N vacancy near the interface of a Si₃N₄ layer on the polar faces of Al₀.₂₅Ga₀.₇₅N, 1.2 Å into amorphous Si₃N₄ from interface 1 (metal-polar Al₀.₂₅Ga₀.₇₅N(0001)/Si₃N₄); r2SCAN meta-GGA (remark: one site in one model; one charge is only metastable; the glass itself may hold the carrier; the same calculation in HSE06 missed its lab check); defect transition level (+3/+2) above EV of Al₀.₂₅Ga₀.₇₅N: 0.69 eV; defect transition level (+3/+1) above EV of Al₀.₂₅Ga₀.₇₅N: 0.42 eV; defect transition level (+2/+1) above EV of Al₀.₂₅Ga₀.₇₅N: 0.15 eV
V_N–F pair near the Al₂O₃/Al₀.₂₅Ga₀.₇₅N(0001) heterointerface, 1.5 Å from the Al₂O₃/Ga-face Al₀.₂₅Ga₀.₇₅N(0001) interface (interface 1), on the Al₀.₂₅Ga₀.₇₅N side; HISS (remark: one site in one model; a metastable level in HSE06; the same calculation in HSE06 missed its lab check); defect transition level (+2/+1) above EV of Al₀.₂₅Ga₀.₇₅N: 3.31 eV; defect transition level (+1/0) above EV of Al₀.₂₅Ga₀.₇₅N: 2.63 eV
interstitial O at the interfaces of SiO₂ on both polar surfaces of Al₀.₂₅Ga₀.₇₅N, 5.1 Å into the Al0.25Ga0.75N from interface 2, the N face, (000-1), of Al0.25Ga0.75N against SiO2, bonded to 2 Al + 2 Ga at charge +2, bonded to 3 Al at charge -2; r2SCAN meta-GGA (remark: one site in one model; a metastable level in HSE06; not converged with the cell's size; the same calculation in HSE06 missed its lab check); defect transition level (-1/-2) above EV of Al₀.₂₅Ga₀.₇₅N: 1.67 eV